DFT results

Formula  Case  Functional  Remark  Oxygen-17 quadrupolar coupling C_Q [MHz]  Asymmetry parameter of the nuclear quadrupole interaction
glassy InGaZnO4  O atom (bonded to 2 In and 1 Ga; to 3 In and 1 Ga without the defect; 3.08 Å from the defect) at an O vacancy (charge +2; the missing O was bonded to 3 In and 1 Zn; nearest metals In at 2.1 Å, Zn at 2.2 Å, In at 2.4 Å, In at 2.9 Å and Ga at 3.0 Å)  r2SCAN  such values missed their lab check; a learned potential made the glass  3.96  0.65